{"formula": "copper (Cu)", "sg": "#225", "case": "random substitution of copper by molybdenum, 12.0 per 100 lattice sites, begun with parallel moments", "xc": "PBEsol", "remark": "relaxed without spin", "typical nearest-neighbour Mo–Mo separation [Å]": 2.44, "typical nearest-neighbor distance from Mo to Cu [Å]": 2.56, "typical nearest-neighbour Cu–Cu separation [Å]": 2.49}